Computed values

compound & symmetry & theory & result \\
\hline
CsNbCl6 (cesium hexachloroniobate(V)) & C2/c & DFT-PBE & formation energy -1.57 eV/atom \\
Ga3Cr5 & I4/mcm & DFT-PBEsol & formation energy 0.03 eV/atom \\
ordered Sr0.5Ca0.5PSe3 & Pc & HSEsol & formation energy -1.07 eV/atom \\
Li2NpO3 & Cmmm & DFT-r2SCAN & volume 12.5 Å³/atom \\